According to r2SCAN+rVV10, tetragonal SrCaCo4N4 in I422, tetragonal (remark: doubtful: the cell and its end members may not have kept one structure) has a mixing energy relative to SrCo2N2 and CaCo2N2 in the I4/mcm structure of 6.064 meV/atom.